First-principles data

We ran PBEsol on Sc₂YAl₂N₅ (space group #160) and found that its volume per atom is 10.6 Å³/atom.
We ran rVV10 on ClI (space group #14) and found that its wavenumber of the lowest-lying optical phonon at the Brillouin zone centre (negative if imaginary) is 10.98 cm-1.
When Y₂Pt₂In (space group #71) is calculated with LDA, the volume per atom is 20.9 Å³/atom.
When Hf2Ta2CN3 (space group P4mm) is calculated with HSE06, the wavenumber of the lowest-lying optical phonon at the Brillouin zone centre (negative if imaginary) is 103.2 cm-1.